First-principles data

SnGeO4 [Cmmm] / PBE0@PBE / computed direct band gap 3.071 eV
ordered K0.5Na0.5H [P4/mmm] / PBEsol+D3 / Θ_D (elastic) 386.7 K
RuVTiC [P-3m1], Ir at the Ru position (Ir_{Ru}), 25% Ir doping / DFT (r2SCAN) / density of electronic states g(E) within roughly 0.4 eV on either side of the Fermi level 0.658 states/eV per atom
ordered Sn0.5Ge0.5Se2 [P2/m], two-dimensional (2D) nanosheet, 1 monolayer / vdW-DF-cx / IP 5.95 eV
RbAuO [I4/mmm], (110) surface, 7.0 Å film / DFT (LDA) (remark: doubtful: it includes the strain energy of another functional's geometry) / γ_surf 0.35 J/m^2
FeI2, Ga at the Fe position (GaFe) in a sheet, biaxial strain ε_∥ = +0.5%, Ga doping level 25% / DFT-PBEsol (remark: not the ground state; doubtful: the average over energy may be far from the value at the Fermi level itself, and can even change the other way) / density of electronic states g(E) within roughly 0.4 eV on either side of the Fermi level 0.847 states/eV per atom
Cd2SSe [P63mc], (10-10) surface, 7.3 Å film / HSE06@PBE / EA 4.40 eV
kieserite-type MgH2SeO5, Te at the Se position (TeSe), 1 of 4 replaced / DFT-PBE / length of lattice vector a 7.053 angstrom / cell parameter along the b axis 8.395 angstrom / unit cell dimension c 7.787 angstrom / average bond length at the dopant site (4 nearest neighbors) 1.838 angstrom / lattice volume change on a per-atom basis 2.552 %